Task: estimate the N12 result for rock-salt calcium oxide (Fm-3m) (+1.6% biaxial strain in the (111) plane, other dimensions held).
Answer: relative permittivity ε_r (electronic contribution, averaged over directions) 3.680, mean long-wavelength refractive index 1.918 and n_e − n_o -0.008
Measurements on unstrained CaO (Fm-3m) find an electronic permittivity of 3.28 (square of refractive index) and a refractive index of 1.838 (free lime in clinker).

Q: What does PBEsol give for ordered Hg0.25Zn0.75Se (P-43m) (on the lattice of HgZn3S4) (remark: doubtful)?
A: The relative permittivity ε_r (electronic contribution, averaged over directions) is 8.341 and the mean long-wavelength refractive index is 2.888.

Q: What does r2SCAN give for CsZnAgSe2 (Cmme)?
A: The relative permittivity ε_r (electronic contribution, averaged over directions) is 5.001 and the mean long-wavelength refractive index is 2.236.

Q: What does PBEsol give for InSnIBr2 (C2/m) (remark: doubtful)?
A: The relative permittivity ε_r (electronic contribution, averaged over directions) is 7.026 and the mean long-wavelength refractive index is 2.651.

Task: estimate the PBEsol result for LuZn2SbSO5 (P1) (remark: doubtful).
Answer: relative permittivity ε_r (electronic contribution, averaged over directions) 5.412 and mean long-wavelength refractive index 2.326

Q: What does PBEsol give for Al4GeSb2Te (I-42m) (remark: doubtful)?
A: The relative permittivity ε_r (electronic contribution, averaged over directions) is 11.94 and the mean long-wavelength refractive index is 3.456.

Task: estimate the PBEsol result for AuAlS2 (C2/c) (-0.75% biaxial strain in the (001) plane) (remark: doubtful).
Answer: relative permittivity ε_r (electronic contribution, averaged over directions) 9.153 and mean long-wavelength refractive index 3.025

Q: What does r²SCAN+D3(BJ)-ATM give for CuAg2C3N3S3 (Cm)?
A: The relative permittivity ε_r (electronic contribution, averaged over directions) is 3.741 and the mean long-wavelength refractive index is 1.934.

Task: estimate the HLE16 result for SrB2PtO6 (R-3) (at 2 GPa).
Answer: relative permittivity ε_r (electronic contribution, averaged over directions) 4.398, mean long-wavelength refractive index 2.097 and n_e − n_o -0.538

Task: estimate the PBEsol result for Be2Mg2Se3Te (R3m) (-2% uniaxial strain along [1-100]) (remark: doubtful).
Answer: relative permittivity ε_r (electronic contribution, averaged over directions) 5.969 and mean long-wavelength refractive index 2.443

Q: What does PBEsol give for Na2InSbI6 (R3) (remark: doubtful)?
A: The relative permittivity ε_r (electronic contribution, averaged over directions) is 6.714 and the mean long-wavelength refractive index is 2.591.

Q: What does PBEsol give for FrAu3S2 (C2/m)?
A: The relative permittivity ε_r (electronic contribution, averaged over directions) is 5.934 and the mean long-wavelength refractive index is 2.436.